DFT results

| formula | space group | system | theory | remark | result |
|---|---|---|---|---|---|
| Ca2LaY | P4mm | (110) surface, 10.5 Å film | r2SCAN meta-GGA | - | work function 2.76 eV |
| triclinic Y3Rh4In7 | P-1 | neutral point defect v_Rh (9-fold site), simulation box of 28 atoms | r2SCAN meta-GGA | - | mean outward shift of the defect site's first shell of neighbours 0.009 Å; largest shift of a host atom 0.359 Å |
| orthorhombic Cd4PbSn3S8 | Pmm2 | - | revM06 | doubtful: it includes the strain energy of another functional's geometry | energy of mixing from Pb5Sn3S8 and Cd5Sn3S8 in the Pmm2 structure -5.440 meV/atom |
| tetragonal H6PNO4 | - | point defect Si_P, substitution level 1/4 | vdW-DF-cx | doubtful: the cell's symmetry or starting geometry may have kept it from a lower structure | largest spin moment on one atom 0.232 μB |
| monoclinic HgZn4S3Te2 | Cm | - | HISS | - | mean electron effective mass 0.16 m_e |
| FeB-type TiSi | Pnma | Pt substituting for Si, 1 in 16 | HSE06 hybrid DFT | - | substitution energy 0.40 eV |
| cubic Zr7In | Fm-3m | neutral point defect v_Zr (next to 12 Zr), simulation box of 32 atoms | HSE06 hybrid DFT | - | density of states within about 0.4 eV of the Fermi level 1.019 states/eV per atom |
| AlIn4As2Sb3 | Cm | - | GGA-PBEsol | - | formation energy -0.13 eV/atom |
| monoclinic Cd2Hg2Mg3Zn3Se10 | Pm | - | HSE06 hybrid DFT | - | calculated band gap 1.39 eV |
| trigonal Ni6BSi2 | P31m | - | r2SCAN meta-GGA | - | density of states within about 0.4 eV of the Fermi level 0.460 states/eV per atom |
| hexagonal Sc2Mn3Ge | P6_3/mmc | (10-10) surface, d_slab = 12.7 Å | GGA-PBEsol | - | density of states within about 0.2 eV of the Fermi level 0.858 states/eV per atom; spin polarisation near the Fermi level 0.14 %; largest spin moment on one atom 3.278 μB |
| orthorhombic InGaNSb | Pmn2_1 | (100) surface, d_slab = 5.7 Å | r2SCAN meta-GGA | - | electron affinity 4.30 eV |
| orthorhombic CoAg3Al4 | C222 | - | DFT-LDA | - | reflectance at 589 nm 67.94 %; refractive index at 589 nm 2.865; extinction coefficient at 589 nm 4.561; refractive index at 193 nm 0.921; extinction coefficient at 193 nm 1.816 |
| monoclinic W3Mo2S5Se5 | Cm | - | r2SCAN-L | doubtful: it includes the strain energy of another functional's geometry | formation energy -0.78 eV/atom |
| fcc gold | - | substitutional vanadium, substitution level 1/27 | GGA-PBEsol | - | substitution energy 0.31 eV |
| orthorhombic Ag6SnSb | Pmm2 | - | GAM | doubtful: it includes the strain energy of another functional's geometry | energy of mixing from Ag3Sn and Ag3Sb in the Pmmn structure 1.456 meV/atom |
| monoclinic ZrTeS4 | C2/m | two-dimensional structure, thickness of 2 layers | MS-B86bl | - | hole mass (harmonic mean over directions) 0.288 m_e |
| VNi3 | - | (10-10) thin film, ca. 8 Å thick, outermost nickel exchanged for cobalt | BEEF-vdW | doubtful | density of states within about 0.2 eV of the Fermi level 0.891 states/eV per atom; spin polarisation near the Fermi level -31.09 %; largest spin moment on one atom 1.416 μB |
| Ti2Sn | I4/mmm | (001) surface, 13.5 Å film | DFT-LDA | - | density of states within about 0.2 eV of the Fermi level 1.863 states/eV per atom |
| orthorhombic thallium oxychloride (TlOCl) | Pmmn | two-dimensional structure, layer count 1 | rVV10 | - | electron affinity 6.80 eV |
| tetragonal PtNi5 | P4/mmm | - | MEAM (force field) | - | volume 11.8 Å³/atom |
| monoclinic Ba2ZnSn | P2_1/m | - | r2SCAN meta-GGA | - | lattice constant a 7.074 Å; lattice constant b 4.839 Å; lattice constant c 9.491 Å; density 4.979 g/cm³; mean distance to the nearest neighbour 3.232 Å; β of the conventional cell 109.6 ° |
| monoclinic NaTmS2O8 | P2_1/m | (010) surface, d_slab = 3.4 Å | HISS | - | electron affinity 4.28 eV |
| rhombohedral BaMgAuAg | R3m | - | r2SCAN meta-GGA | - | volume 27.7 Å³/atom |
| monoclinic Sr2UCu2S5 | C2/m | - | GGA-PBEsol | - | net magnetic moment 0.20 μB/atom |
| tetragonal FePt3 | I4/mmm | (100) surface, d_slab = 5.8 Å | GGA-PBEsol | - | density of states within about 0.2 eV of the Fermi level 1.255 states/eV per atom; spin polarisation near the Fermi level -33.37 %; largest spin moment on one atom 3.228 μB |
| tetragonal CrPt6Ga | P4/mmm | - | GGA-PBEsol | - | density of states within about 0.4 eV of the Fermi level 0.916 states/eV per atom; spin polarisation near the Fermi level 44.75 %; largest spin moment on one atom 2.558 μB |
| monoclinic PtNi3 | C2/m | (010) surface, d_slab = 5.2 Å | r2SCAN meta-GGA | - | density of states within about 0.2 eV of the Fermi level 1.080 states/eV per atom; spin polarisation near the Fermi level -72.20 %; largest spin moment on one atom 0.972 μB |
| tetragonal CrRh3 | I4/mmm | (100) surface, d_slab = 3.7 Å | GGA-PBEsol | - | density of states within about 0.2 eV of the Fermi level 1.530 states/eV per atom; spin polarisation near the Fermi level 26.42 %; largest spin moment on one atom 1.236 μB |
| ordered MgZr0.5Ti0.5 | - | (110) thin film, approximately 8 Å thick | GGA-PBEsol | - | density of states within about 0.2 eV of the Fermi level 1.180 states/eV per atom |
| Pd6BiO8 | Fm-3m | neutral Bi-on-Pd antisite, 30-atom cell | MS1 | - | density of states within about 0.4 eV of the Fermi level 0.173 states/eV per atom |
| triclinic PbSnSTe | P1 | point defect I_Te (next to 2 Pb and 4 Sn), substitution level 1/8 | GGA-PBEsol | - | substitution energy -0.02 eV |